{"compound": "hexagonal LiC12", "space_group": "P6/mmm", "system": "under uniaxial strain of +2.4% in the [1-100] direction", "method": "PBE+D3(BJ)", "cell parameter a [Å]": 4.363, "cell parameter along the c axis [Å]": 7.012, "ρ [g cm⁻³]": 2.201, "⟨d_NN⟩ [Å]": 1.500, "shortest center-to-vertex distance in the Li coordination polyhedron [Å]": 2.337, "longest Li bond length in the first coordination shell [Å]": 2.358, "lab value": "unstrained LiC12 (P6/mmm): a = 4.288, c = 7.066 Å"}
{"compound": "CoNi7Si4", "space_group": "P-3m1", "method": "WC", "density of states within about 0.4 eV of the Fermi energy [states/eV per atom]": 0.574}
{"compound": "trigonal Ta2HfC3", "space_group": "P-3m1", "system": "under uniaxial strain of -1.5% in the [1-100] direction", "method": "SevenNet-0 (machine-learned potential)", "volume per atom [Å³ per atom]": 12}
{"compound": "orthorhombic Zn2MgO3", "space_group": "Imm2", "system": "+0.8% (001) biaxial strain", "method": "DFT (LDA)", "energy relative to the unstrained structure [meV per atom]": 0.398, "⟨σ_∥⟩ (tension positive) [GPa]": 0.677}
{"compound": "tetragonal Pb3Sn2Ge5", "space_group": "I-4m2", "method": "MACE-MPA-0 (machine-learned potential)", "remark": "without LO-TO splitting", "maximum zone-center phonon frequency (no LO-TO splitting) [1/cm]": 178}
{"compound": "Ge2Si", "space_group": "C2/m", "system": "+0.5% biaxial strain in the (001) plane", "method": "DFT-PBEsol", "cell parameter a [Å]": 13.18, "lattice constant b [Å]": 3.986, "cell parameter along the c axis [Å]": 5.575, "ρ [g cm⁻³]": 4.346, "⟨d_NN⟩ [Å]": 2.395, "shortest center-to-vertex distance in the Si coordination polyhedron [Å]": 2.357}
{"compound": "orthorhombic Pd2As", "space_group": "Cmc21", "system": "+0.75% (001) biaxial strain", "method": "DFT-PBE", "density of states within about 0.4 eV of the Fermi energy [states/eV per atom]": 0.384, "energy relative to the unstrained structure [meV per atom]": 0.736, "⟨σ_∥⟩ (tension positive) [GPa]": 0.962}
{"compound": "tetragonal CaMnAsBi", "space_group": "I-4m2", "system": "cell parameters taken from BaMnAsBi", "method": "DFT-PBE", "net magnetic moment μ [Bohr magnetons per atom]": 0.0}
{"compound": "orthorhombic PdTiSi4", "space_group": "F222", "system": "P = 20 GPa", "method": "DFT-PBEsol", "volume per atom [Å³ per atom]": 13}
{"compound": "CaB2SnO6", "space_group": "R-3", "system": "at 4 GPa", "method": "DFT-PBE", "cell parameter a [Å]": 4.878, "cell parameter along the c axis [Å]": 16.00, "ρ [g cm⁻³]": 4.176, "⟨d_NN⟩ [Å]": 1.548, "shortest center-to-vertex distance in the Ca coordination polyhedron [Å]": 2.357, "longest Ca bond length in the first coordination shell [Å]": 2.357, "lab value": "CaB2SnO6 (nordenskioldine, dolomite type, R-3) at ambient pressure: density 4.22 g/cm³ (calculated from cell, X-ray); CaB2SnO6 (nordenskiöldine, R-3) at ambient pressure: a = 4.853 Å"}
{"compound": "NiAs-type PtSb", "space_group": "P63/mmc", "system": "+2% (0001) biaxial strain", "method": "DFT-r2SCAN", "density of states within about 0.2 eV of the Fermi energy [states/eV per atom]": 0.425, "mean Fermi speed [10⁵ m/s]": 8.199, "energy relative to the unstrained structure [meV per atom]": 11.02, "⟨σ_∥⟩ (tension positive) [GPa]": 4.056}
{"compound": "orthorhombic MoIrO5", "space_group": "Amm2", "system": "+4.5% biaxial (001) strain at constant perpendicular cell length", "method": "DFT-PBE", "remark": "doubtful", "energy relative to the unstrained structure [meV per atom]": 79.64}
{"compound": "MnFe2", "space_group": "Fmmm", "method": "LAK", "density of states within about 0.2 eV of the Fermi energy [states/eV per atom]": 0.724, "mean Fermi speed [10⁵ m/s]": 3.999, "near-E_F spin polarization [%]": -55.40, "maximum local spin moment [μ_B]": 3.220}
{"compound": "rhombohedral NbNa2NO6", "space_group": "R32", "system": "P = 5 GPa", "method": "DFT-PBEsol", "volume change [%]": -14.15}
{"compound": "CoCuAl2", "space_group": "Fm-3m", "method": "DFT-PBE", "frequency of the lowest Γ-point optical mode (negative values denote imaginary frequencies) [1/cm]": 151.4}
{"compound": "rhombohedral ZnCdSeTe", "space_group": "R3m", "method": "DFT-PBEsol", "remark": "without LO-TO splitting", "maximum zone-center phonon frequency (no LO-TO splitting) [1/cm]": 207}
{"compound": "HfTiSe4", "system": "sheet", "method": "PET-OMat-S (machine-learned potential)", "average in-plane Young's modulus of the sheet [N/m]": 59.86}
{"compound": "4H-SiC", "space_group": "P63mc", "system": "uniaxial ε_[0001] = -3%, ε_⊥ = 0", "method": "GW (G0W0 from PBE)", "computed smallest valence-to-conduction band gap at the same k-point [eV]": 4.355, "lab value": "unstrained SiC (3C, F-43m): smallest direct gap 6.0 eV (298 K)"}
{"compound": "tetragonal ZrPbO2Se", "space_group": "P4mm", "method": "PET-OMAD-S (machine-learned potential)", "volume per atom [Å³ per atom]": 19}
{"compound": "WRe", "space_group": "Pm-3m", "method": "DFT-PBEsol", "ρ [g cm⁻³]": 20.27, "⟨d_NN⟩ [Å]": 2.700, "cell parameter a [Å]": 3.118, "mean bond length between the Re site and its 8 nearest neighbours [Å]": 2.700}
{"compound": "orthorhombic Zn3Mg4O7", "space_group": "Imm2", "system": "+3% (010) biaxial strain", "method": "MACE-MPA-0+D3(BJ) (machine-learned potential)", "volume per atom [Å³ per atom]": 10}
{"compound": "Bi2FeAlO6", "space_group": "Pmm2", "system": "+2% biaxial strain in the (001) plane", "method": "DFT (LDA)", "remark": "not the ground state; doubtful", "hole effective mass m_h* harmonically averaged over directions [m₀]": 2.416}
{"compound": "Tl2MgZnH6", "space_group": "Fm-3m", "method": "PET-OMat-S (machine-learned potential)", "volume per atom [Å³ per atom]": 13}
{"compound": "trigonal Al2Ta3Ti3C4", "space_group": "P-3m1", "system": "-0.8% (11-20) biaxial strain", "method": "MACE-MPA-0 (machine-learned potential)", "volume per atom [Å³ per atom]": 13}